Formula	Symmetry	Method	Remark	Energy of mixing from Ni and Co in the Fm-3m structure [meV/atom]
intermetallic CoNi₇	Fm-3m, No. 225	RPA@PBEsol	doubtful: it includes the strain energy of another functional's geometry	6.114